Compound; Symmetry; Case; Method; Remark; Result
CaS2C2O6F6; R-3, No. 148; -; SevenNet-0+D3(BJ) (machine-learned potential); -; E_f -1.76 eV per atom
Nb3Pd2; I4/mmm, No. 139; (101) slab, 5.5 Å film; r²SCAN+SOC; doubtful: it includes the strain energy of another functional's geometry; surface energy 2.29 J/m2